Simulation summary

LDA gives the (11-20) surface of Li5Cl3Br2 (R-3m) (7.2 Å film) a mean nearest-neighbour (NN) spacing of 2.367 angstrom, a slab thickness d between the centres of the outermost atoms of 5.894 angstrom and a shortest nearest-neighbor distance of 2.308 angstrom. PBE+D3(BJ) predicts that the (001) facet of ordered Sn0.5Ge0.5 (Pmma, #51) (18.8 Å layer with hydrogen surface passivation) has a WF of 4.49 eV. PET-OMat-S+D3(BJ) (machine-learned potential) gives ordered Na2Se0.5S2.5 (Cm, #8) an atomic volume of 20.6 Å^3/atom. LDA gives the (001) facet of N3 Nb1 Ti2 (I4/mmm, #139) (slab thickness = 19.2 Å) an electronic DOS in a window of about ±0.2 eV centered on the Fermi energy of 0.433 states/eV per atom. PBE predicts that Br1 Ca4 Cl1 F6 (Pm, #6) has a me* of 0.58 mₑ. PBEsol gives ScAl2In3N6 (Cm) a Voigt–Reuss–Hill shear modulus of 62.88 GPa, a VRH-averaged elastic modulus E of 166.2 GPa, a max. Γ phonon freq. (computed cell) of 673.7 cm⁻¹, an enthalpy of mixing ΔH_mix from the R3m end members ScInN2 and AlInN2 of -3.591 meV per atom, a ν (Hill average) of 0.322 and a polycrystalline longitudinal sound velocity of 6.640 km/s. LDA gives Se_i^0 in ordered HfSe0.75Te1.25 (P3m1, #156) (vs. pure elements, 36 atoms/cell) (remark: doubtful: it includes the strain energy of another functional's geometry) a formation energy E_f of 1.50 eV. PBE+rVV10L predicts that the (001) facet of LuTaO4 (lutetium tantalate) (P2/c, #13) (slab thickness = 5.2 Å) has a CBM depth below vacuum of 3.54 eV. r²SCAN+D3(BJ) gives ZrMo2O8 (zirconium molybdate) (P-3m1, #164) a calculated direct gap Eg,dir of 3.658 eV. PBE gives the (110) facet of Ge2 Ni1 Ti1 (Pmn21, #31) (slab thickness = 9.8 Å) an electronic DOS in a window of about ±0.2 eV centered on the Fermi energy of 0.655 states/eV per atom. optB88-vdW gives the (11-20) facet of Ba1 Bi1 Hf1 Sb1 (R3m, #160) (slab thickness = 6.6 Å) a WF of 3.58 eV. PBEsol predicts that Co2 Ir1 Pt1 (I-4m2, #119) has an atomic volume of 12.6 Å^3/atom. r2SCAN gives B_C (site 2 of 4) in C4 Nb1 Si3 (P3m1, #156) (substitution level 1/16) a substitutional energy of 0.92 eV. rev-vdW-DF2 predicts that a neutral Si vacancy in ZrCuSiAs (P4/nmm) (32-atom cell, from the pure elements) (remark: doubtful: it includes the strain energy of another functional's geometry) has a formation energy E_f of 1.84 eV. r²SCAN+SOC predicts that cubic ReO3 (Pm-3m) (remark: doubtful: the k-mesh, or the interpolation on it, may be too coarse) has an electronic DOS in a window of about ±0.4 eV centered on the Fermi energy of 0.240 states/eV per atom. PBE+D3(BJ) predicts that V_Zr^0 in ordered Hf0.5Zr0.5SeTe (P2/m, #10) (cell size N_atoms = 24) has an avg. 1NN radial relaxation around the defect (+ outward, − inward) of -0.152 angstrom and a displacement d_max of the most displaced host atom of 0.368 angstrom. PBEsol gives the (10-10) facet of anti-CdI2-type dititanium oxide (P-3m1, #164) (slab thickness = 12.8 Å) an electronic DOS in a window of about ±0.2 eV centered on the Fermi energy of 1.027 states/eV per atom. PBE+D3(BJ) predicts that an isolated sheet of S2 Se4 Sn3 (C2/m, #12) (2L) has a CBM depth below vacuum of 5.26 eV. PBE predicts that the (010) surface of Rb2NiTe2 (Immm) (16.3 Å film) has an ionization potential (IP) of 3.55 eV. PBE+D3(BJ) predicts that an isolated sheet of ordered InSe0.5S0.5 (Pm, #6) (1-layer) has a me* of 0.22 mₑ. r2SCAN gives Ag1 Mg1 Y1 (P-62m, #189) an electronic DOS in a window of about ±0.2 eV centered on the Fermi energy of 0.809 states/eV per atom. PET-OMat-S (machine-learned potential) predicts that Ag3 Cd1 (Pm-3m, #221) has an atomic volume of 18.6 Å^3/atom. PBE predicts that the (10-10) facet of Al1 Ga2 N3 (P-3m1, #164) (slab thickness = 5.2 Å) has a mean nearest-neighbour (NN) spacing of 1.890 angstrom, a slab thickness d between the centres of the outermost atoms of 3.925 angstrom and a shortest nearest-neighbor distance of 1.851 angstrom. BLYP predicts that N_C (next to 5 Al) in Al4 C5 Hf2 (C2/m, #12) (substitution level 1/15) has an electronic DOS in a window of about ±0.4 eV centered on the Fermi energy of 0.083 states/eV per atom.